Zn substituting for Al (next to 6 Al, 3 Ta and 3 Ti) in Ti5TaAl2C4 (P3m1) (25% Zn) was studied in RPBE, where its mean density of states in a window of roughly ±0.4 eV centred on EF equals 0.360 states/eV per atom.